Calculated properties

formula  symmetry  case  theory  remark  result  measured
sodium aurate  Cmcm  +1% uniaxial strain along [010]  HSE06@PBE  -  computed lowest direct bandgap 3.454 eV  -
carbon tetrachloride  Cmc2₁  -  r2SCAN+D3(BJ)  doubtful  directionally averaged hole effective mass (harmonic mean) 2.392 mₑ  -
rhombohedral sulfur  -  -2.25% biaxial strain in the (11-20) plane  evGW@r2SCAN  -  computed lowest direct bandgap 4.599 eV; median optical transition energy E_med 8.706 eV  -
CaPbSnSrTe₄  P2/m  -  HSE06 hybrid DFT  -  minimum distance from Pb to its nearest neighbors 3.288 Å; maximum distance from Pb to its first-shell neighbors 3.293 Å  -
LaNiRhSn₂  P4/nmm  -1.5% biaxial strain in the (001) plane  r2SCAN meta-GGA  -  mean atomic volume 20.6 A^3/atom  -
Hf₄MgN₅  I4/m  +0.75% uniaxial strain along [001]  MACE-MPA-0 (machine-learned potential)  -  mean atomic volume 11.4 A^3/atom  -
double perovskite Ba2CdWO6  Fm-3m  at 3 GPa  DFT (PBEsol)  -  lowest zone-centre optic mode frequency (negative when imaginary) -111.6 cm⁻¹; relative permittivity ε_r (electronic contribution, averaged over directions) 4.862; orientationally averaged refractive index in the long-wavelength limit 2.205; signed birefringence (n_ε − n_ω) 0.000  -
anatase (titanium dioxide)  -  +2% biaxial strain in the (001) plane  DFT (PBEsol)  -  lowest zone-centre optic mode frequency (negative when imaginary) 97.41 cm⁻¹; relative permittivity ε_r (electronic contribution, averaged over directions) 6.785; orientationally averaged refractive index in the long-wavelength limit 2.605; signed birefringence (n_ε − n_ω) -0.091  unstrained TiO2 (anatase, I41/amd): electronic permittivity = 6.25 (single crystal, from square of refractive index), refractive index = 2.554 (at 589 nm), size of the birefringence = 0.073 (at 589 nm)
IrAgS4  P2/m  -  PET-MAD-S 1.6 (machine-learned potential)  -  lowest zone-centre optic mode frequency (negative when imaginary) 78.65 cm⁻¹  -
Ni₂SnV  P2₁/m  -  DFT (PBEsol)  -  DOS within ~0.2 eV of E_F 0.748 states/eV per atom  -
Nb₇Ta₂  C2/m  at 2 GPa  r2SCAN+rVV10  -  mean atomic volume 17.7 A^3/atom  -
Co₃Si₅W  I4̄m2  -0.8% biaxial strain in the (001) plane  GFN1-xTB (tight binding)  -  mean atomic volume 14.3 A^3/atom  -
Sn2Se3  R-3m  -  vdW-DF3-opt1  -  mean atomic volume 25.5 A^3/atom  -
HfCr2TiN2  Pm  +1.5% shear strain between [100] and [010]  DFT (PBEsol)  -  net magnetization 0.16 μB/atom  -
Mg3Y2CuAu  Amm2  -  r2SCAN meta-GGA  -  maximum distance from Y to its first-shell neighbors 2.995 Å  -
C₁₅H₁₀Te₂  P1̄  -  r2SCAN-L  doubtful: it includes the strain energy of another functional's geometry  formation enthalpy 0.05 eV per atom  -